First-principles data

amorphous gallium zinc oxide with an atomic Ga:Zn ratio of 1:2, O atom (bonded to 1 Ga and 3 Zn; 3.66 Å from the defect) at an O vacancy holding two H (charge 0; as two H on metals; the missing O was bonded to 2 Ga and 1 Zn; nearest metals Ga at 1.8 Å, Zn at 2.0 Å, Zn at 2.5 Å, Zn at 2.6 Å and Zn at 3.5 Å) | HSE06 on r2SCAN geometries (remark: such values missed their lab check; a learned potential made the glass; includes a lasting rearrangement of the glass; the sign means little, as η is near 1) | ¹⁷O QCC (C_Q) -3.16 MHz
the gas-phase abstraction MoCl4 + SiH3 → MoCl3 + SiH3Cl | ωB97X-D3(BJ) | activation entropy at 298 K and 1 bar (from separated reactants, quartet path) -154.4 J/(mol K) | zero-point contribution to the activation enthalpy (from separated reactants, quartet path) 12.1 kJ/mol
OH-terminated m-HfO2(-111) (terminal OH: 2.3 nm⁻², bridging OH: 2.3 nm⁻²), O atom (bonded to C and Hf, and to Hf of the surface; one of 2 alike) of intact adsorbed Hf(OMe)4, adsorbate coverage of 0.76 per nm² | r2SCAN on r2SCAN+rVV10 geometries (remark: a bond of the surface opens) | ground-state QTAIM charge of O -1.25 e | Bader charge of O with the core hole (hole charge included) -0.74 e | increase in the adsorbate's Bader electron population with the core hole (an overestimate of the charge transfer) 0.22 | highest minus lowest initial-state O 1s core-level shift (CLS) among like atoms 0.31 eV
an isolated pair of neutral I and Os atoms, lowest electronic state found, positive if the Os end is positive | scalar-relativistic r2SCAN | dipole moment at a separation of 0.4 Å 0.28 D | dipole moment at a separation of 0.45 Å 2.32 D | dipole moment at a separation of 0.5 Å 0.63 D | dipole moment at a separation of 0.6 Å -1.60 D | dipole moment at a separation of 0.7 Å -4.65 D | dipole moment at a separation of 0.8 Å -4.58 D
Ge-Si bond oxidation in an aqueous medium with H2O2 as the oxidizing agent (SiGe represented by a GeH2(SiH3)-SiH3 cluster), explicit solvation by 3 extra waters, 1 molar etchant, oxidation in more than one elementary step | DLPNO-CCSD(T)/CBS//B3LYP-D4 plus ωB97M-V/SMD solvation (remark: this method missed its lab check) | G_rel of the reactant complex (RC) at 25 °C, with the infinitely separated reactants set to zero 32.1 kJ mol⁻¹ | Gibbs free energy of the intermediate (bond intact) relative to the separated reactants at 25 °C 118.3 kJ mol⁻¹ | Gibbs energy of the second transition state relative to the separated reactants (Ge-O forms, Ge-Si breaks, O-O breaks and 2 H transfers, 25 °C) 133.8 kJ/mol | Gibbs free energy of the product complex relative to the separated reactants at 25 °C -399.9 kJ mol⁻¹
the fourth intermediate in the aqueous cleavage of the Si-N bond of Si(NHSiH3)F2-NHSiH3 (a cluster model of silicon nitride) by HF with H3O⁺, 3 further explicit waters, etchant at 1 mol/L, its parts already together, associative path; at this point: adduct | ωB97M-V/SMD//B3LYP-D4 | Wiberg bond index of the Si–N bond to the leaving group 0.47 | IAO atomic charge at the Si centre 1.92 e | IAO atomic charge on the departing N atom -0.93 e | WBI of the newly formed Si–O bond 0.44
hydrogen-terminated Si(111) surface, reaction SiH2(g) + H* → SiH3* (insertion in a surface bond) at a surface Si atom, surface cell area 1.15 nm² | r2SCAN+rVV10 | r(Si-Si), bond formed, in the product geometry 2.34 Å | formed Si-H bond length in the final state (FS) 1.49 Å
gaseous TeH(NEtMe), name: (ethylmethylamido)hydridotellurium | PBE0-D3(BJ)//ωB97X-D3(BJ) (remark: not checked against measurements; the ion is at best metastable) | first adiabatic ionization energy 7.24 eV
HNMe2 adsorbed on a free monolayer of MoS2, with one top S in 16 missing, coverage 0.72 × 10¹⁴ cm⁻², molecular state | HSE06-D3//r2SCAN+rVV10 (remark: not checked against measurements) | adsorption energy E_ads (negative = exothermic) -0.45 eV
MoO2I adsorbed on Si-terminated Mo5Si3(110) | rev-vdW-DF2 | max. Mo-O bond length (adsorbate) 2.10 Å
an interstitial O2 molecule in amorphous In-Ga-Zn oxide (In:Ga:Zn = 10:1:1), at a site beside a void where it rests at charge 0 as a triplet O2 molecule, with O bonded to In at 2.61 Å, and O bonded to Zn at 2.40 Å, Fermi level at the conduction band minimum, against O2 gas | HSE06 (relaxed in HSE06) (remark: a learned potential made the glass; not checked against measurements, and a related check on crystals missed; without dispersion; one site in one model) | formation energy at charge 0 1.69 eV | formation energy at charge -1 1.07 eV | formation energy at charge -2 0.66 eV
a 3-atom Mn cluster on bare AlN(10-10), unreacted with the surface | rev-vdW-DF2 (remark: the same calculation in r2SCAN+rVV10 missed its lab check; the heaped form may be barely stable, or a saddle; the flat form isn't level) | energy of the heaped or upright form less the flat-lying form 0.45 eV
CoAl in Pm-3m, freestanding 0.8-nm-thick (110)-oriented thin film, slab of 4 atomic layers, ordered Cl adlayer (8.9 atoms/nm²) on the top surface, 300 K, transport along [1-10] | r2SCAN on rescaled PBEsol geometries (remark: not checked against measurements; the adsorbed atoms are so close that they probably repel and overlap) | ballistic-limit G/W 4.23 G₀/nm | G_ballistic/A 0.411 ×10¹⁵ S/m² | ballistic conductance per area normalized to the bulk value 1.08 | (σ/τ)/(σ/τ)_bulk at equal constant τ 0.423 | fraction of the adsorbate-free film's ballistic conductance along the same lattice direction 0.693
gaseous TiCp, name: (cyclopentadienyl)titanium | PBE0-D3(BJ)//ωB97X-D3(BJ) (remark: the doublet is spin-contaminated, so the true gap may differ much; a ground state's spin is unsure) | ΔEel(quartet → doublet) 0.26 eV
the aqueous equilibrium [In(C4H5O6)(H2O)5]²⁺ ⇌ [In(C4H4O6)(H2O)4]⁺ + H2O + H⁺, ligand, in any protonation state: L-tartrate | PBE0-D3(BJ)/SMD//B3LYP-D4 with 12 explicit outer waters (remark: the same calculation in ωB97M-V/SMD missed its lab check; the method's mean absolute error on like measurements is 2.2 log units) | pKa (25 °C) 1.2
reaction 2 Al(CH3CH(CH2)CH3)3(g) + NiCp(NO)(g) → NiAl(s) + AlCp(g) + 6 CH3C(CH2)CH3(g) + 3 H2(g) + NO(g) | optB88-vdW//rev-vdW-DF2 (remark: this method missed its lab check, putting depositions too far uphill) | reaction energy (electronic) 4.70 eV | Gibbs free energy of reaction at 200 °C and 1 bar partial pressure of each gas -1.89 eV | Gibbs free energy of reaction at 300 °C and 1 bar partial pressure of each gas -3.06 eV | Gibbs free energy of reaction at 400 °C and 1 bar partial pressure of each gas -4.24 eV